Computed values

With PBEsol, we obtain for Al6S2OSe6 (space group Imm2, no. 44) a calculated band-gap energy of 2.60 eV.